The etch step (*Ge)2GeBr2 + HCl(g) → (*Ge)GeBr2Cl + *GeH (HCl breaking the Ge-Ge back bond; once the site has reacted with 1 Br2) on Br-terminated Ge(100)-(2×1) (one Br per dimer atom) (1.28 nm² supercell) was studied in HSE06-D3(BJ)//r²SCAN+rVV10 (remark: not checked against measurements; includes the strain of a crowded layer; one ligand starts as a bridge to another atom), where its E$_{ads}$ = E(surface + reactant) − E(surface) − E(reactant) equals -0.21 eV.
The reaction WF6 → WF5* + F* (dissociative adsorption) on (0001)-oriented SiO$_{2}$ in the α-quartz phase with an uncovered, siloxane-bridged surface (1.44 nm² surface cell) was studied in RPBE//r²SCAN+rVV10 (remark: not checked against measurements), where its E(pre-reaction complex) − E(surface) − E(gas-phase reactant) equals 0.16 eV and its energy of reaction from the separated reactants to the product, minimized over the sites tried equals 2.25 eV.
Within rev-vdW-DF2//r²SCAN+rVV10, the etch step (*O)2(*SiCl)SiCl + Cl(g) → (*O)(*SiCl)SiCl2 + *O• (Cl• breaking the Si-O back bond, from the Si side; O inserted in two of its back bonds) on Si(100)-(2×1), with one Cl on each dimer atom (1.18 nm² cell) (remark: not checked against measurements; without the halogen atom's spin-orbit coupling) is found to have an E$_{ads}$ of the reactant prior to reaction (more negative = stronger binding) of -0.44 eV.